DFT results

formula	symmetry	method	remark	magnetization M [Bohr magnetons per atom]
Rb4BeP2	R-3m	r²SCAN+rVV10	-	0.0
calcium aluminum antimonide (Ca5Al2Sb6)	#55	r²SCAN+rVV10	-	0.0
hafnium indium carbide (Hf3InC2)	#194	r2SCAN	-	0.0
Sc3SbTe3	#214	r2SCAN	-	0.0
bismuth gallium telluride (Bi2Ga2Te5)	#164	r²SCAN+rVV10	-	0.0
Tl2SeBr2Cl4	#87	HSEsol	-	0.0
magnesium mercury telluride (MgHg2Te3)	#44	r²SCAN+rVV10	-	0.0
CdC6O2N10H8	#14	r²SCAN+rVV10	-	0.0
Tb5Te4	I4/m	r²SCAN+rVV10	4f moments left out	0.0
TiVAl2	P4/mmm	r2SCAN	-	0.0
strontium niobium oxide (Sr5Nb4O15)	#165	r²SCAN+rVV10	-	0.0
TiTaSe	P4/nmm	vdW-DF-cx	-	0.0